Computed values

LAK on r2SCAN geometries run on non-crystalline In–Ga–Zn oxide with [In]:[Ga]:[Zn] = 1:2:1, O atom (bonded to 1 Ga and 2 Zn; 3.26 Å from the defect) at an O vacancy holding one H (charge -1; as H on metal; the missing O was bonded to 1 Ga and 3 Zn; nearest metals Zn at 1.7 Å, Zn at 1.8 Å, Zn at 2.3 Å, Ga at 2.8 Å and In at 3.5 Å) (remark: such values missed their lab check; a learned potential made the glass; metals trap two of the electrons, and in HSE06 such forms are almost never as stable as charge +1) finished: NQCC C_Q for ¹⁷O = 3.57 MHz
HSE06 on r2SCAN geometries run on low-density a-InGaZnO4 model with ρ = 5.53 g·cm⁻³, O atom (bonded to 1 In and 3 Zn; 3.60 Å from the defect) at an O vacancy (charge 0; the missing O was bonded to 1 In, 1 Ga and 2 Zn; nearest metals In at 1.9 Å, Zn at 2.0 Å, Zn at 2.2 Å, Ga at 2.3 Å and Zn at 3.6 Å) (remark: such values missed their lab check; a learned potential made the glass) finished: NQCC C_Q for ¹⁷O = 3.38 MHz
r2SCAN run on amorphous In-Zn oxide (In:Zn = 1:2), O atom (bonded to 2 In and 2 Zn; 3.55 Å from the defect) at an O vacancy holding one H (charge +1; as H on metal; the missing O was bonded to 1 In and 2 Zn; nearest metals Zn at 1.9 Å, In at 2.0 Å, Zn at 2.0 Å, In at 3.2 Å and Zn at 3.3 Å) (remark: such values missed their lab check; a learned potential made the glass) finished: NQCC C_Q for ¹⁷O = 5.29 MHz, quadrupolar asymmetry = 0.45
LAK on r2SCAN geometries run on amorphous ternary oxide containing indium and zinc in a mole ratio of 2 to 1, O atom (bonded to 2 In and 2 Zn; 2.86 Å from the defect) at an O vacancy holding one H (charge +1; as H on metal; the missing O was bonded to 2 In and 2 Zn; nearest metals In at 2.1 Å, Zn at 2.2 Å, Zn at 2.6 Å, In at 2.6 Å and Zn at 3.3 Å) (remark: such values missed their lab check; a learned potential made the glass) finished: NQCC C_Q for ¹⁷O = -1.18 MHz
r2SCAN run on amorphous ternary oxide containing indium and zinc in a mole ratio of 1 to 3, O atom (bonded to 4 Zn; 2.99 Å from the defect) at interstitial H (charge -1; as a hydroxyl; nearest metals Zn at 2.4 Å, In at 2.5 Å, Zn at 2.6 Å, In at 2.6 Å and Zn at 2.8 Å) (remark: such values missed their lab check; a learned potential made the glass; metals trap two of the electrons, and in HSE06 such forms are almost never as stable as charge +1; includes a lasting rearrangement of the glass) finished: NQCC C_Q for ¹⁷O = 2.40 MHz, quadrupolar asymmetry = 0.28
r2SCAN with semicore states run on non-crystalline In–Ga–Zn oxide with [In]:[Ga]:[Zn] = 2:3:1, O atom (bonded to 3 In and 1 Zn at 1.98 to 2.22 Å), defect-free, melt-quenched sample 2 (remark: such values missed their lab check; a learned potential made the glass) finished: NQCC C_Q for ¹⁷O = 1.42 MHz
LAK on r2SCAN geometries run on amorphous Ga-Zn oxide (Ga:Zn = 5:1), O atom (bonded to 3 Ga; 3.60 Å from the defect) at interstitial H (charge +1; as a hydroxyl; nearest metals Ga at 2.5 Å, Ga at 2.5 Å, Zn at 2.6 Å, Zn at 2.9 Å and Ga at 3.1 Å) (remark: such values missed their lab check; a learned potential made the glass) finished: NQCC C_Q for ¹⁷O = 4.77 MHz
HSE06 on r2SCAN geometries run on non-crystalline In–Ga–Zn oxide with [In]:[Ga]:[Zn] = 4:1:1, O atom (bonded to 2 In and 1 Ga; to 2 In and 2 Ga without the defect; 2.37 Å from the defect) at interstitial H (charge +1; as a hydroxyl; nearest metals Ga at 2.4 Å, In at 2.7 Å, In at 2.7 Å, Ga at 2.9 Å and Ga at 3.1 Å) (remark: such values missed their lab check; a learned potential made the glass) finished: NQCC C_Q for ¹⁷O = 3.20 MHz
HSE06 on r2SCAN geometries run on amorphous In-Ga-Zn oxide (In:Ga:Zn = 1:1:4), O atom (bonded to 4 Zn; 2.90 Å from the defect) at an O vacancy (charge +2; the missing O was bonded to 1 In and 3 Zn; nearest metals Zn at 2.4 Å, Zn at 2.4 Å, Zn at 2.4 Å, In at 2.6 Å and Zn at 3.1 Å) (remark: such values missed their lab check; a learned potential made the glass; includes a lasting rearrangement of the glass) finished: NQCC C_Q for ¹⁷O = 4.06 MHz
LAK on r2SCAN geometries run on amorphous Ga2O3, O atom (bonded to 3 Ga at 1.86 to 1.89 Å), defect-free, quenched sample 3 (remark: such values missed their lab check; a learned potential made the glass) finished: NQCC C_Q for ¹⁷O = 5.04 MHz
r2SCAN run on amorphous In-Ga-Zn oxide (In:Ga:Zn = 1:1:2), O atom (bonded to 4 In; 3.52 Å from the defect) at an O vacancy holding two H (charge +2; as one H on metal and a hydroxyl; the missing O was bonded to 2 In and 2 Zn; nearest metals Zn at 1.8 Å, In at 2.1 Å, In at 2.4 Å, Zn at 3.0 Å and Ga at 3.4 Å) (remark: such values missed their lab check; a learned potential made the glass) finished: NQCC C_Q for ¹⁷O = -1.90 MHz, quadrupolar asymmetry = 0.69
LAK on r2SCAN geometries run on amorphous In-Zn oxide (In:Zn = 1:1), O atom (bonded to 2 In and 2 Zn; to 3 In and 1 Zn without the defect; 2.35 Å from the defect) at an O vacancy holding two H (charge +2; as one H on metal and a hydroxyl; the missing O was bonded to 2 In and 1 Zn; nearest metals Zn at 1.9 Å, In at 2.0 Å, In at 2.3 Å, In at 3.2 Å and In at 3.4 Å) (remark: such values missed their lab check; a learned potential made the glass) finished: NQCC C_Q for ¹⁷O = 2.97 MHz
HSE06 on r2SCAN geometries run on amorphous In2O3, O atom (bonded to 4 In at 2.03 to 2.21 Å), defect-free, melt-quenched sample 1 (remark: such values missed their lab check; a learned potential made the glass) finished: NQCC C_Q for ¹⁷O = -2.60 MHz
LAK on r2SCAN geometries run on non-crystalline In–Ga–Zn oxide with [In]:[Ga]:[Zn] = 2:1:1, O atom (bonded to 2 In and 1 Zn; to 2 In and 2 Zn without the defect; 3.30 Å from the defect) at an O vacancy (charge +2; the missing O was bonded to 1 In, 1 Ga and 2 Zn; nearest metals Zn at 1.9 Å, In at 2.4 Å, Zn at 2.8 Å, Ga at 2.8 Å and Ga at 3.6 Å) (remark: such values missed their lab check; a learned potential made the glass; includes a lasting rearrangement of the glass) finished: NQCC C_Q for ¹⁷O = 2.88 MHz
LAK on r2SCAN geometries run on non-crystalline In–Ga–Zn oxide with [In]:[Ga]:[Zn] = 5:1:6, O atom (bonded to 1 In, 1 Ga and 1 Zn; 2.70 Å from the defect) at an O vacancy holding one H (charge -1; as H on metal; the missing O was bonded to 1 In, 1 Ga and 2 Zn; nearest metals Zn at 1.9 Å, Ga at 1.9 Å, In at 2.2 Å, Zn at 2.3 Å and Zn at 3.4 Å) (remark: such values missed their lab check; a learned potential made the glass; it may ionize in a larger cell; metals trap two of the electrons, and in HSE06 such forms are almost never as stable as charge +1) finished: NQCC C_Q for ¹⁷O = 3.20 MHz
r2SCAN run on non-crystalline In–Ga–Zn oxide with [In]:[Ga]:[Zn] = 4:2:3, O atom (bonded to 2 In and 2 Zn at 1.92 to 2.35 Å), defect-free, melt-quenched sample 4 (remark: such values missed their lab check; a learned potential made the glass) finished: NQCC C_Q for ¹⁷O = 4.52 MHz, quadrupolar asymmetry = 0.43
LAK on r2SCAN geometries run on non-crystalline In–Ga–Zn oxide with [In]:[Ga]:[Zn] = 1:3:6, O atom (bonded to 1 In, 1 Ga and 1 Zn at 1.85 to 2.30 Å), defect-free, melt-quenched sample 4 (remark: such values missed their lab check; a learned potential made the glass) finished: NQCC C_Q for ¹⁷O = 3.92 MHz
r2SCAN run on amorphous In-Ga-Zn oxide (In:Ga:Zn = 1:3:2), O atom (bonded to 1 In, 2 Ga and 1 Zn at 1.89 to 2.36 Å), defect-free, quenched sample 2 (remark: such values missed their lab check; a learned potential made the glass) finished: NQCC C_Q for ¹⁷O = 3.79 MHz, quadrupolar asymmetry = 0.87
r2SCAN run on non-crystalline In–Ga–Zn oxide with [In]:[Ga]:[Zn] = 3:1:2, O atom (neighbours Ga at 1.81 Å (which has 4 O), Zn at 1.90 Å (5 O), In at 2.23 Å (6 O); 3.4 Å from the defect) at an O vacancy (charge 0; the missing O was bonded to 2 In and 1 Ga; nearest metals In at 1.7 Å, In at 2.3 Å, Ga at 2.4 Å, Ga at 3.1 Å and Zn at 3.5 Å) (remark: such values missed their lab check; a learned potential made the glass; it may ionize in a larger cell) finished: NQCC C_Q for ¹⁷O = 4.17 MHz, quadrupolar asymmetry = 0.34
LAK on r2SCAN geometries run on amorphous ternary oxide containing indium and gallium in a mole ratio of 1 to 1, O atom (bonded to 2 In and 1 Ga; 2.53 Å from the defect) at an O vacancy (charge 0; the missing O was bonded to 2 In and 1 Ga; nearest metals Ga at 1.5 Å, In at 1.7 Å, In at 2.7 Å, Ga at 3.1 Å and Ga at 3.2 Å) (remark: such values missed their lab check; a learned potential made the glass) finished: NQCC C_Q for ¹⁷O = 5.46 MHz
LAK on r2SCAN geometries run on amorphous ternary oxide containing gallium and zinc in a mole ratio of 1 to 5, O atom (bonded to 1 Ga and 3 Zn; 3.00 Å from the defect) at interstitial H (charge -1; as H on metal; nearest metals Zn at 1.6 Å, Zn at 1.8 Å, Zn at 1.9 Å, Zn at 3.3 Å and Zn at 3.4 Å) (remark: such values missed their lab check; a learned potential made the glass; usually not the lowest form at this charge) finished: NQCC C_Q for ¹⁷O = -2.73 MHz
HSE06 on r2SCAN geometries run on non-crystalline In–Ga–Zn oxide with [In]:[Ga]:[Zn] = 5:1:3, O atom (bonded to 2 In, 1 Ga and 1 Zn; 2.43 Å from the defect) at an O vacancy holding one H (charge +1; as H on metal; the missing O was bonded to 1 Ga and 2 Zn; nearest metals Ga at 1.8 Å, Zn at 2.0 Å, Zn at 2.3 Å, Zn at 2.9 Å and Zn at 3.2 Å) (remark: such values missed their lab check; a learned potential made the glass) finished: NQCC C_Q for ¹⁷O = -3.05 MHz
LAK on r2SCAN geometries run on amorphous In-Ga-Zn oxide (In:Ga:Zn = 2:2:1), O atom (of a hydroxyl; neighbours In at 2.12 Å (which has 6 O), In at 2.25 Å (4 O), In at 2.43 Å (6 O); H at 0.969 Å; 0.97 Å from the defect) at interstitial H (charge -1; as a hydroxyl; nearest metals Ga at 2.7 Å, In at 2.7 Å, In at 2.8 Å, In at 2.9 Å and In at 3.1 Å) (remark: such values missed their lab check; a learned potential made the glass; metals trap two of the electrons, and in HSE06 such forms are almost never as stable as charge +1) finished: NQCC C_Q for ¹⁷O = -6.47 MHz, quadrupolar asymmetry = 0.29
LAK on r2SCAN geometries run on non-crystalline In–Ga–Zn oxide with [In]:[Ga]:[Zn] = 3:2:1, O atom (bonded to 2 In and 1 Ga; 3.21 Å from the defect) at interstitial H (charge -1; as a hydroxyl; nearest metals Ga at 2.4 Å, In at 2.8 Å, In at 2.9 Å, In at 3.1 Å and Ga at 3.1 Å) (remark: such values missed their lab check; a learned potential made the glass; metals trap two of the electrons, and in HSE06 such forms are almost never as stable as charge +1; includes a lasting rearrangement of the glass) finished: NQCC C_Q for ¹⁷O = 5.19 MHz